Calculated properties

1. hydroxylated (1-102)-oriented α-Al2O3 slab with 4.1 singly coordinated and 4.1 bridging OH groups per nm², C atom (bonded to 3 H and C) of intact adsorbed acetic acid, adsorbed at a surface density of 0.82 × 10¹⁴ per cm²: r2SCAN ΔSCF on r2SCAN+rVV10 geometries (remark: not checked against measurements; a bond of the surface opens) C 1s binding energy shift relative to C bonded to 3 H and C in gas-phase AcOH -1.54 eV, C 1s chemical shift in the initial-state approximation, referenced to carbon bonded to 3 H and one C in the free AcOH molecule -0.29 eV, C 1s BE shift due to final-state effects (ref. C bound to 3 H and C in AcOH vapour) -1.25 eV
2. bare (-111) surface of monoclinic ZrO2, C atom (bonded to H, O and 2 C) of intact adsorbed AlMe2(OiPr), adsorbed at a surface density of 0.75 × 10¹⁴ per cm²: PBEsol ΔSCF on r2SCAN+rVV10 geometries (remark: not checked against measurements) ΔBE(C 1s) vs. C bonded to H, O and 2 C in AlMe2(OiPr)(g) -0.38 eV
3. bare monoclinic HfO2(-111), C atom (in C4H10N; bonded to 2 H, N and C; one of 2 alike) of the adsorbed product of the step SiH2(NEt2)2 → SiH2(NEt2)* + NEt2*, coverage 0.76 per nm²: HSE06 ΔSCF on r2SCAN+rVV10 geometries (remark: not checked against measurements; the product may have lower forms) C 1s binding energy shift relative to the C bonded to 2 H, N and C in SiH2(NEt2)2 vapor -1.35 eV
4. SiO2 on the polar planes of SiC (4H polytype, model 4), C atom (bonded to 1 C at 1.52 Å and 3 Si at 1.96 to 2.01 Å; 1.6 Å from the defect's centre; 1.3 Å into the 4H-SiC from the interface at the Si face (0001) of 4H-SiC) at a regular C-C bond with added F (charge +1; 0.2 Å into the 4H-SiC from the interface at the Si face (0001) of 4H-SiC) in a stack: PBEsol ΔSCF on HSE06 geometries (remark: atoms' shifts narrowly missed their lab check; one small model of the interface; the passivant doesn't stay bonded at the defect; a bond of the stack has broken; the named bond stays whole, and another breaks) C 1s binding energy shift with respect to the same atom without the defect 0.86 eV, initial-state contribution to the C 1s core-level shift relative to the same atom without the defect 1.00 eV, contribution of final-state screening to the carbon 1s XPS shift compared with the same atom without the defect -0.14 eV